Simulation summary

HSE06-D3//r²SCAN+rVV10 run on H2Se on the (0001) face of low-quartz SiO2 bearing 9.7 geminal silanol groups per nm², molecularly adsorbed at 0.70 per nm² (remark: the same calculation in r2SCAN+rVV10 missed its lab check) finished: adsorption energy (negative if bound) = -0.28 eV
r²SCAN+rVV10 run on atomic H adsorbed on Si(100)-(2×1), with one OH and one H on each dimer, and every OH on the same side of the row, areal density of adsorbates: 0.85 nm⁻² (remark: not checked against measurements; a bond of the surface opens) finished: adsorption energy (negative if bound) = -1.30 eV, adsorption energy (against half a free H2 molecule) = 1.03 eV
rev-vdW-DF2 run on acetylacetone (enol) adsorbed on Mo(110), with half a layer of O in threefold hollows (2×1), molecularly adsorbed at 0.89 per nm² (remark: not checked against measurements; at best metastable, as a reacted form is lower in r2SCAN+rVV10) finished: adsorption energy (negative if bound) = -1.06 eV
ωB97M-V//r²SCAN+rVV10 run on SiMe3(NHSiMe3) adsorbed on hydroxylated monoclinic HfO2(-111), with 2.3 terminal OH and 2.3 bridging OH per nm², molecularly adsorbed at 0.76 per nm² (remark: not checked against measurements) finished: adsorption energy (negative if bound) = -1.47 eV
ωB97M-V//r²SCAN+rVV10 run on O2 on bare alpha-Al2O3(0001), molecularly adsorbed at 0.73 per nm² (remark: not checked against measurements) finished: adsorption energy (negative if bound) = -0.26 eV
ωB97M-V//r²SCAN+rVV10 run on SiMe3(NHSiMe3) adsorbed on β-Si3N4(0001) with 6.0 NH2 and 6.0 NH per nm², molecularly adsorbed at 0.67 per nm² (remark: not checked against measurements) finished: adsorption energy (negative if bound) = -0.68 eV